Calculations on YSbOS2 (space group P4/nmm) with MACE-MPA-0+D3(BJ) (machine-learned potential) yield an elastic constant C44 of 13.67 GPa and a Poisson's ratio (Hill average) of 0.300. With PBEsol, we obtain for BaPdCdGa (space group R3m) (uniaxial [0001] strain of -2%) (remark: without LO-TO splitting) a highest zone-center phonon of 170 cm-1. Calculations on SrCaCl2Br2 (space group P-1) with r2SCAN yield a static dielectric constant of 6.4. Calculations on Na2AgCuSe2 (space group P-6m2) with HSE06 yield an elastic constant C13 of 15.24 GPa, an elastic constant C33 of 29.80 GPa, an elastic constant C44 of 11.15 GPa, a Poisson's ratio (Hill average) of 0.311, a longitudinal speed of sound in a polycrystal of 3.453 km/s and a transverse speed of sound in a polycrystal of 1.808 km/s. Calculations on NaSnAs (space group P3m1) with PBEsol (remark: without LO-TO splitting) yield a highest zone-center phonon of 218 cm-1. Calculations on Au2ZnSb (space group R3m) with HSE06 yield a theoretical band gap of 0.00 eV. Calculations on manganese tetraboride (MnB4) (space group Pnnm) with PBEsol yield a density of states within about 0.2 eV of the Fermi level of 0.184 states/eV per atom, a spin polarisation near the Fermi level of -14.81 % and a largest spin moment on one atom of 0.536 μB. Calculations on Mg6In2C (space group P4/mmm) with MACE-MPA-0 (machine-learned potential) yield a formation energy of 0.02 eV/atom.